First-principles data

Q: What does TASK give for BiP3 [R3]?
A: The calculated band gap is 1.05 eV.

Task: estimate the PET-OMAD-S+D3(BJ) (machine-learned potential) result for LiLaNI [R3m].
Answer: lowest optical phonon at the zone centre (negative if imaginary) 35.45 cm⁻¹